Simulation summary

We ran HISS on hexagonal CaCu2Ga3 [P6/mmm, no. 191] and found that its mean density of states in a window of roughly ±0.4 eV centred on EF is 0.196 states/eV per atom.
When trigonal Hf4TaSe10 [P-3m1, no. 164] is calculated with r2SCAN+D3(BJ), the mean density of states in a window of roughly ±0.4 eV centred on EF is 0.191 states/eV per atom.
We ran r2SCAN on substitutional mercury on the gallium site in L12 Fe3Ga [Pm-3m, no. 221] (Hg doping level: 12.5%) and found that its lattice parameter along the a axis is 3.665 Å, its avg. dopant–NN distance (12 neighbors) is 2.657 Å and its change in cell volume per atom is 2.025 %.
When neutral magnesium on the calcium site in trigonal CaMg2AsSb [P3m1, no. 156] (45-atom supercell, elemental reference states) is calculated with PET-MAD-S 1.6 (machine-learned potential), the E_f is 2.08 eV.
When a neutral vacant silicon site in tetragonal LaCu2GeSi [I4mm, no. 107] (25-atom supercell, elemental reference states) is calculated with HSE06 (remark: doubtful: it includes the strain energy of another functional's geometry), the E_f is 2.24 eV.
We ran r2SCAN on neutral niobium on the aluminum site in tetragonal Nb4Mn5Al [P4/mmm, no. 123] (40-atom supercell, elemental reference states) (remark: doubtful) and found that its E_f is 0.64 eV.
We ran r2SCAN on substitutional lithium on the carbon site in cubic SiC2N4 [Pn-3m, no. 224] (site fraction 1/16) and found that its net spin magnetisation per cell is 3 Bohr magnetons and its highest spin moment of any atom is 0.946 Bohr magnetons.
We ran PBEsol on orthorhombic V3C [Pnma, no. 62] and found that its mean density of states in a window of roughly ±0.4 eV centred on EF is 0.803 states/eV per atom.
When substitutional manganese on the titanium site in spinel MgTi2O4 (Mn doping level: 25%) is calculated with LDA, the mean density of states in a window of roughly ±0.4 eV centred on EF is 0.451 states/eV per atom, the degree of spin polarisation around EF is -5.66 %, the net spin magnetisation per cell is 3.684 Bohr magnetons and the highest spin moment of any atom is 4.434 Bohr magnetons.
When a neutral Al-on-Sb antisite (site 3 of 3) in InAl4Sb5 [I-4m2] (30-atom cell) is calculated with HSE06 (remark: doubtful: the moment doesn't fit the electron count, so bands are partly filled on this k-mesh), the calculated maximum gap around the Fermi energy is 1.184 eV, the calculated gap between the highest occupied and lowest unoccupied levels is 0.000 eV, the net spin magnetisation per cell is 0.750 Bohr magnetons and the highest spin moment of any atom is 0.062 Bohr magnetons.
We ran BLYP on monoclinic IrCo2Cu2Al5(010) surface [C2/m, no. 12] (film 8.0 angstroms in thickness) and found that its mean density of states in a window of roughly ±0.2 eV centred on EF is 0.571 states/eV per atom.
When monoclinic CuPd7Ag10 [Cm, no. 8] (middle pair) is calculated with HSE06, the mean density of states in a window of roughly ±0.4 eV centred on EF is 0.225 states/eV per atom.
We ran HSEsol on a neutral vacant platinum site in tetragonal BaPtSn3 [I4mm, no. 107] (supercell of 25 atoms) and found that its mean density of states in a window of roughly ±0.4 eV centred on EF is 0.318 states/eV per atom.
We ran PET-OMat-S (machine-learned potential) on tetragonal CaCu4Zn2 [I4/mmm, no. 139] and found that its formation energy per atom is -0.15 eV per atom.
When substitutional chlorine on the sulfur site (3-fold site) in marrite (AgPbAsS3) (site fraction 1/12) is calculated with LDA (remark: doubtful), the net spin magnetisation per cell is 0.498 Bohr magnetons and the highest spin moment of any atom is 0.106 Bohr magnetons.
We ran r2SCAN on Cs2Zn3S4 [Ibam] and found that its calculated maximum gap around the Fermi energy is 3.453 eV and its calculated gap between the highest occupied and lowest unoccupied levels is 3.453 eV.
When substitutional gallium on the zinc site in tetragonal Pd9CuZn2 [P4/mmm, no. 123] (site fraction 1/8) is calculated with PBEsol, the substitution energy is -0.59 eV.
When hexagonal Zr3Pt2AuAl3 [P-62m, no. 189] is calculated with PET-MAD-S 1.6 (machine-learned potential) (remark: doubtful: it relaxed to a cell whose proportions differ from the given one's by over 8%), the bulk modulus K is 149 GPa.
We ran HSE06 on Y substituting for Sr (12-fold site) in Sr2Ta2O7 [Cmcm] (1 in 8) and found that its calculated maximum gap around the Fermi energy is 4.393 eV and its calculated gap between the highest occupied and lowest unoccupied levels is 0.000 eV. When undoped Sr2Ta2O7 (Cmcm) is measured, the band gap is 4.6 eV (powder).
We ran LDA on Cd substituting for Mg (next to 3 In, 3 Ir, 4 Mg and 1 Ni) in Mg4IrNiIn2 [P-6m2] (1 in 16) and found that its mean density of states in a window of roughly ±0.4 eV centred on EF is 0.460 states/eV per atom.
When a neutral scandium interstitial in monoclinic Sc6InS4 [P2_1/m, no. 11] (supercell of 44 atoms) is calculated with r2SCAN, the maximum host-atom displacement is 0.463 Å.
When tetragonal Nb8Sn [I4/mmm, no. 139] is calculated with HSE06, the mean density of states in a window of roughly ±0.2 eV centred on EF is 0.874 states/eV per atom.
We ran LDA on Al substituting for Sn (site 3 of 7) in Sn7Ge3Si4 [Cm] (1 in 21) and found that its mean density of states in a window of roughly ±0.4 eV centred on EF is 0.158 states/eV per atom.
When a neutral Ta interstitial in NaTaN2 [I-42d] (32-atom cell, from the pure elements) is calculated with HSE06 (remark: doubtful: it includes the strain energy of another functional's geometry), the E_f is 4.10 eV.